Simulation summary

r²SCAN predicts that PuSF (space group P4/nmm) has a theoretical full band gap of the gapped spin channel of 2.30 eV.
r²SCAN gives Mg2Pd3Zn4 (space group C2/m) a cell volume per atom of 15 Å^3/atom.
r²SCAN+rVV10 gives Na2Pb3UTe6 (space group C2/m) a theoretical electronic band gap of 0.6 eV.
r²SCAN gives Ag3Zn13 (space group Amm2) a N_4d(E_F) of Ag in states/(eV·Ag atom) of 0.048 and a N_3d(E_F) of Zn in states/(eV·Zn atom) of 0.009.
r²SCAN gives Ti4TaNi5Sn5 (space group R3m) a cell volume per atom of 17 Å^3/atom.
r²SCAN predicts that YCo2Al (space group Pmma) has a total magnetic moment per atom of 0.8 μ_B/atom.
r²SCAN predicts that PtGeSb (space group P21/c) has a number of electrons in occupied 5d states per Pt atom of 8.9, an E_F-referenced center of mass of the occupied Pt 5d partial DOS of -4.37 eV, a number of electrons in occupied 4s states per Ge atom of 1.6, an E_F-referenced center of mass of the occupied Ge 4s partial DOS of -8.71 eV, a number of electrons in occupied 4p states per Ge atom of 2.7 and an E_F-referenced center of mass of the occupied Ge 4p partial DOS of -3.70 eV.
r²SCAN predicts that Ba3Cu2Fe2O5Se2 (space group I4/mmm) has a NN Fe–O separation of 1.88 Å, a NN Cu–Se separation of 2.49 Å and a NN Ba–O separation of 2.69 Å.
r²SCAN gives Ni4CuGe (space group C2/m) a spectral extent of optical hyperbolicity of 0.00 eV and an average interband ε₂ between 800 and 2500 nm of 42.
r²SCAN predicts that Hf2NiPd3 (space group P4mm) has a cell volume per atom of 16 Å^3/atom.
r²SCAN predicts that KNaNbOF5 (space group P4/nmm) has a mean atoms-in-molecules (AIM) charge on K of 0.91 e, a mean atoms-in-molecules (AIM) charge on Na of 0.91 e, a mean atoms-in-molecules (AIM) charge on Nb of 2.98 e, a mean atoms-in-molecules (AIM) charge on O of -1.00 e and a mean atoms-in-molecules (AIM) charge on F of -0.76 e.
r²SCAN gives Sr3Pd3Ga8 (space group C2/m) a NN Pd–Ga separation of 2.57 Å and a NN Sr–Ga separation of 3.07 Å.
r²SCAN predicts that Y2CoB6 (space group Pbam) has a formation energy from the elements of -0.6 eV/atom.
r²SCAN+U gives LiCaWF8 (space group I-4) a site-projected magnetic moment of W of 0.50 μB.
r²SCAN+rVV10 predicts that Ba2AuAt (space group R-3m) has a reflectivity (450 nm) of 8 %, a reflectivity (550 nm) of 27 %, a reflectivity (633 nm) of 27 % and a reflectivity (650 nm) of 27 %.
r²SCAN gives Y6Ni2Te (space group Immm) an imaginary dielectric function ε_2 (interband only) at 3 eV of 11 and an imaginary dielectric function ε_2 (interband only) at 5 eV of 6.3.
r²SCAN gives YCuAu4Ga2 (space group R-3m) a theoretical electronic band gap E_g with SOC included of 0.00 eV.
HSE gives C13H15BrF4N2 (space group Cc) a theoretical direct band gap of 4.13 eV and a theoretical electronic band gap E_g with SOC included of 4.04 eV.
r²SCAN gives SrAg2Zn2 (space group I4/mmm) an imaginary dielectric function ε_2 (interband only) at 0.5 eV of 66, an imaginary dielectric function ε_2 (interband only) at 0.75 eV of 37, an imaginary dielectric function ε_2 (interband only) at 1 eV of 31, an imaginary dielectric function ε_2 (interband only) at 1.25 eV of 37, an imaginary dielectric function ε_2 (interband only) at 1.5 eV of 23 and an imaginary dielectric function ε_2 (interband only) at 2 eV of 11.
r²SCAN predicts that CaPb3Zr4O12 (space group P1) has a formation energy from the elements of -2.9 eV/atom.
r²SCAN predicts that Pd5Au5Zn2 (space group C2/m) has a reflectivity (450 nm) of 52 %, a reflectivity (550 nm) of 57 %, a reflectivity (633 nm) of 61 % and a reflectivity (650 nm) of 62 %.
r²SCAN+rVV10 predicts that C22H14O3 (space group P-1) has an effective mass of electrons (22° from the normal to the a–c plane) of 5.1 m_e and an effective electron mass at 5° to the c direction of 16 m_e.
r²SCAN predicts that Rh2IrPd (space group R-3m) has a N_4d(E_F) of Rh in states/(eV·Rh atom) of 1.29, a N_5d(E_F) of Ir in states/(eV·Ir atom) of 1.08 and a N_4d(E_F) of Pd in states/(eV·Pd atom) of 0.94.
r²SCAN predicts that V2CrCoIr2Al2 (space group P-4m2) has a formation energy from the elements of -0.6 eV/atom.
r²SCAN predicts that Y8Ga3Se4S (space group R-3m) has a (ρλ)_max (worst transport axis) of 55.1 ×10⁻¹⁶ Ω m².
r²SCAN predicts that Ni2CuIn (space group Pmmn) has a cell volume per atom of 13 Å^3/atom.
r²SCAN predicts that Rh6Zn5In (space group Immm) has a position of the reflectivity dip of 630 nm and a reflectance at the local minimum of the reflection spectrum of 47 %.
r²SCAN gives Co2Al3Si (space group Fd-3m) a NN Co–Si separation of 2.35 Å and a NN Co–Al separation of 2.43 Å.
r²SCAN predicts that MgZr3Rh2 (space group P4mm) has a (ρλ)_max (worst transport axis) of 36.2 ×10⁻¹⁶ Ω m² and a spin polarisation of the current of -3 %.
r²SCAN gives LaZn5 (space group P6/mmm) a density of states at the Fermi energy of 0.34 per eV per atom.
r²SCAN+rVV10 predicts that NaHgNpCl6 (space group P312) has a NN Np–Cl separation of 2.64 Å, a NN Na–Cl separation of 2.76 Å and a NN Hg–Cl separation of 2.87 Å.
r²SCAN gives CrCo2B4 (space group Immm) a C11 of 459 GPa, a C12 of 173 GPa, a C13 of 184 GPa, a C22 of 542 GPa, a C23 of 182 GPa and a C33 of 615 GPa.